Calculated properties

| formula | space group | system | functional | remark | result |
|---|---|---|---|---|---|
| CoRu$_{3}$Cu$_{3}$ | Imm2 | - | PET-OMat-S (machine-learned potential) | - | shear modulus (Hill average) 78.76 GPa; Young's modulus (Hill average) 207.2 GPa; highest zone-centre vibration of the computed cell 254.1 cm⁻¹; Poisson's ratio (Hill average) 0.316; longitudinal speed of sound in a polycrystal 5.322 km/s; transverse speed of sound in a polycrystal 2.763 km/s |
| Sr$_{4}$SnSiO$_{8}$ | F222 | - | DFT (PBEsol) | - | mean electronic relative permittivity 3.329; long-wavelength refractive index (mean over directions) 1.825 |
| Ag$_{8}$In$_{2}$Sn (001) | C2/m | d$_{slab}$ = 12.7 Å | DFT (PBEsol) | - | work function 4.31 eV |
| CuAg$_{3}$Zn$_{2}$Zr$_{2}$Se$_{8}$ | C2 | - | MN15 | doubtful: it includes the strain energy of another functional's geometry | energy of mixing from Cu2ZnZrSe4 and Ag2ZnZrSe4 in the Fmm2 structure 0.162 meV/atom |